Simulation summary

When In on Y's site in cubic Y2O3 (Ia-3) (on the 8a site with 6 O neighbours at a mean 2.28 Å) is calculated with r2SCAN with HSE06 band edges (remark: such peaks were too low in GaN), the emission peak if radiative (hole capture at charge -2) is 3.09 eV.
We ran r2SCAN with HSE06 band edges + a polaron self-interaction correction on Gd_Zr in orthorhombic hafnium zirconate (Cmmm) (remark: such peaks were too low in GaN; this method missed its lab check on levels) and found that its emission peak if radiative (electron capture at charge 0) is 3.53 eV.
When As_i in elemental silicon is calculated with r2SCAN with HSE06 band edges (remark: a lower state may be missing; such peaks were too low in GaN), the emission peak if radiative (electron capture at charge +1) is 0.44 eV.
We ran r2SCAN with HSE06 band edges on C on N's site in wurtzite GaN (P63mc) (remark: such peaks were too low in GaN; this method missed its lab check on levels) and found that its emission peak if radiative (electron capture at charge 0) is 1.80 eV.
When As_Zr in polar orthorhombic zirconium(IV) oxide is calculated with r2SCAN with HSE06 band edges (remark: such peaks were too low in GaN; this method missed its lab check on levels), the emission peak if radiative (hole capture at charge 0) is 1.17 eV.
When Cu on Hf's site in monoclinic HfO2 (P21/c) is calculated with r2SCAN with HSE06 band edges (remark: such peaks were too low in GaN; this method missed its lab check on levels), the emission peak if radiative (electron capture at charge -1) is 2.79 eV.
We ran r2SCAN with HSE06 band edges on W_Al in monoclinic indium aluminum nitride (InAl7N8) (Cm) (ordered alloy, Wyckoff position 4b, coordinated by 4 N at an average distance of 1.90 Å) (remark: such peaks were too low in GaN) and found that its emission peak if radiative (hole capture at charge +1) is 1.54 eV.
We ran r2SCAN with HSE06 band edges on Al_i in magnesium monoxide (remark: a lower state may be missing; an unsure finite-size correction; such peaks were too low in GaN) and found that its emission peak if radiative (hole capture at charge +2) is 1.90 eV.